We ran CCSD(T)-corrected RPA+rSE//r2SCAN+rVV10 on HF on a clean silicon (100) surface, p(2×2) reconstruction with asymmetric (buckled) dimers (molecularly adsorbed at 0.85 per nm²) (remark: not checked against measurements; at best metastable, as a reacted form is lower in r2SCAN+rVV10) and found that its adsorption energy (negative if bound) is -0.24 eV.
When HCl adsorbed on Si0.5Ge0.5(100)-(2×1), with one H on each dimer atom (coverage 0.82 per nm², intact) is calculated with HSE06-D3//r2SCAN+rVV10 (remark: not checked against measurements; one random arrangement of the alloy), the adsorption energy (negative if bound) is -0.25 eV.